Crystal, Symmetry, Case, Method, Remark, Result, measured
Na4B2O5, C2/c, "+2% biaxial strain in the (100) plane, other dimensions held", HSE06@PBE, -, calculated smallest direct gap 5.193 eV, -
Cu2InAlO4, C2/m, "+1% uniaxial strain along [100], other dimensions held", PBEsol, -, mean distance to the nearest neighbour 1.897 Å; shortest distance from Al to its first shell of neighbours 1.917 Å; longest distance from Al to its first shell of neighbours 1.979 Å, -
Ga3Al2N2As3, R3m, -1.5% uniaxial strain along [0001], MACE-MPA-0 (machine-learned potential), -, volume 18 Å³/atom, -
sinoite (Si2N2O), -, -2.4% biaxial strain in the (010) plane, PBEsol, -, "energy relative to the unstrained cell 14.11 meV/atom; mean in-plane stress, positive in tension -7.591 GPa", -
In3SbS4, I-42m, -, MACE-MPA-0 (machine-learned potential), doubtful: it relaxed to a cell whose proportions differ from the given one's by over 8%; without LO-TO splitting, highest zone-center phonon frequency 265 cm-1, -
PbTa2O6, Pnma, +0.8% uniaxial strain along [001], PBEsol, -, longest distance from Pb to its first shell of neighbours 2.739 Å; mean transverse strain -0.262 %, -
TaCoNiSi2, I-4m2, -, PW91, -, density of states within about 0.2 eV of the Fermi level 0.638 states/eV per atom, -
NaLiMo2O4, C2/m, "+1.6% biaxial strain in the (100) plane, other dimensions held", PBEsol, -, mean distance to the nearest neighbour 2.107 Å; shortest distance from O to its first shell of neighbours 2.067 Å; longest distance from O to its first shell of neighbours 2.431 Å, -
NbSSe, -, "two-dimensional structure, +0.75% biaxial strain in its plane", LDA, -, "density of states within about 0.2 eV of the Fermi level 0.902 states/eV per atom; energy relative to the unstrained cell 1.443 meV/atom; mean in-plane stress, positive in tension 1.037 N/m", -
Pb2MgS2Se, P-3m1, -, PBEsol, -, lattice constant a 4.033 Å; lattice constant c 10.10 Å; density 6.788 g/cm³; mean distance to the nearest neighbour 2.829 Å; shortest distance from Pb to its first shell of neighbours 2.951 Å; longest distance from Pb to its first shell of neighbours 2.997 Å, -
Cs5Sr2As3, I4/mmm, -, PBE, -, density 4.075 g/cm³; mean distance to the nearest neighbour 3.587 Å; lattice constant a 5.703 Å; lattice constant c 26.67 Å; mean distance from the Cs site to its first shell of neighbours 3.941 Å, -
Bi2S3, R-3m, -, GW (G0W0 from PBE), -, calculated smallest direct gap 1.094 eV, Bi2S3 (Pnma): smallest direct gap 1.7 eV (electrodeposited film)
ZrTiSn2S8, C2/m, "-3.6% biaxial strain in the (001) plane, other dimensions held", r²SCAN, -, calculated smallest direct gap 0.415 eV, -
Sc2O3, R3m, +2.4% uniaxial strain along [11-20], PBE, doubtful, mean electron effective mass 0.91 m_e, -
AgLiTa2O6, R3, -, PBE, -, elastic constant C33 220.6 GPa; elastic constant C44 49.01 GPa; Poisson's ratio (Hill average) 0.275; longitudinal speed of sound in a polycrystal 4.861 km/s; transverse speed of sound in a polycrystal 2.708 km/s; elastic Debye temperature 393.3 K, -
AgBGe, P6_3/mmc, -, MACE-MPA-0 (machine-learned potential), doubtful: it relaxed to a cell whose proportions differ from the given one's by over 8%, formation energy 0.5 eV/atom, -